First-principles data

* monoclinic Y2PtSn [No. 11]: DFT-r2SCAN formation energy per atom -1.1 eV/atom